DFT results

rev-vdW-DF2 run on Tl2O (R-3m) finished: net magnetic moment μ = 0.0 μ_B/atom
DFT-r2SCAN run on TbRhSn (P-62m) (remark: 4f moments left out) finished: net magnetic moment μ = 0.0 μ_B/atom
DFT-r2SCAN run on Sc2Ni2In (P4/mbm) finished: net magnetic moment μ = 0.0 μ_B/atom
DFT-r2SCAN run on BaTh2As3 (P-3m1) finished: net magnetic moment μ = 0.0 μ_B/atom